Calculated properties

[DFT-r2SCAN] MgHN (space group Ama2), (110) surface, 3.5 Å film: E_vac − E_VBM = 4.66 eV
[DFT-r2SCAN] CsO4OsRb(100) (space group I-4, no. 82), 16.6 Å film: E_vac − E_VBM = 4.56 eV
[DFT-r2SCAN] YAlCO (space group R-3m), (11-20) surface, 6.9 Å film: E_vac − E_VBM = 3.50 eV
[DFT-HSE06] CuHgIS(100) (space group Pna21, no. 33), 10.6 Å film: E_vac − E_VBM = 5.94 eV
[DFT-PBEsol] ordered BeHg0.5Zn0.5Te2(11-20) (space group P3m1, no. 156), 10.4 Å film: E_vac − E_VBM = 5.04 eV
[DFT-PBEsol] AgLuTe2(100) (space group P-421m, no. 113), 3.4 Å film: E_vac − E_VBM = 5.07 eV
[sX-LDA] AgBSe2, (110) film, about 8 Å thick (on the ordered crystal's own axes): E_vac − E_VBM = 6.11 eV
[HSEsol] F2Fe2OSe2Sr2(100) (space group I4/mmm, no. 139), 4.0 Å film: E_vac − E_VBM = 5.15 eV